When RuRhCo2Ni (space group No. 8) is calculated with r2SCAN, the mean Co–neighbor distance (12 nearest neighbors) is 2.577 Å and the mean Ni–neighbor distance (12 nearest neighbors) is 2.576 Å. When a neutral Ga vacancy defect (site 2 of 4) in ordered GaTe0.5Se0.5 (space group No. 2) (supercell size: 32 atoms, reference: pure elements) is calculated with r2SCAN+D3(BJ) (remark: doubtful: it includes the strain energy of another functional's geometry), the defect formation enthalpy ΔH_f is 2.1 eV.